crystal, space group, system, theory, result
Y9Al3SO2, "P-3m1, trigonal", "uniaxial ε_[0001] = +1.5%, ε_⊥ = 0", DFT (PBEsol), density of states within about 0.4 eV of the Fermi energy 0.612 states/eV per atom; total energy per atom referenced to zero strain 2.114 meV atom⁻¹; uniaxial tensile stress (negative in compression) 1.931 GPa
C24H14N2O2Te2, "P21/c, monoclinic", -, HSEsol, computed minimum vertical band gap 1.574 eV
Sr2InBi5, "I4/mmm, tetragonal", -, vdW-DF2, K_0 31 GPa
Ag2AuCu5, "Amm2, orthorhombic", P = 5 GPa, DFT (r2SCAN), computed VBM–CBM gap 0.00 eV